Task: estimate the rev-vdW-DF2 result for WMoS2Te2 (Pm).
Answer: volume per atom 21.3 Å3/atom

Q: What does r2SCAN give for the (10-10) surface of CdZn2Se3 (P31m) (12.2 Å film)?
A: The E_vac − E_CBM is 3.89 eV.

Task: estimate the PBEsol result for Ir2FeW (I4/mmm).
Answer: volume per atom 13.7 Å3/atom

Q: What does r2SCAN give for phosphorus incorporated on the selenium sublattice (site 2 of 3) in SnPb3SSe3 (Pmm2) (substitution level 1/12) (remark: doubtful: the cells may differ in a second way, such as a distortion that only some of them made, so their differences needn't come from the stated change)?
A: The ΔE_sub is 1.42 eV.

Q: What does PET-OMAD-S+D3(BJ) (machine-learned potential) give for a 2D form of Al2Se5 (C2/m) (2 layers thick)?
A: The energy of cleavage is 0.52 J m-2.

Q: What does HSE06 give for the (010) surface of CaCs2ClI3 (Immm) (15.1 Å thick)?
A: The surface energy is 0.12 J m-2.

Q: What does HSE06 give for arsenic incorporated on the selenium sublattice in Na2CsSbSe4 (I-42m) (substitution level 1/16)?
A: The lattice parameter a is 7.704 angstrom, the lattice constant c is 9.343 angstrom, the mean dopant–nearest-neighbour distance is 2.547 angstrom and the ΔV_atom/V_atom is 0.537 %.

Q: What does PET-OMat-S (machine-learned potential) give for a neutral Pt vacancy in Pt2Pd (I4/mmm) (27-atom cell, Pd-rich)?
A: The ΔE_f is 0.93 eV.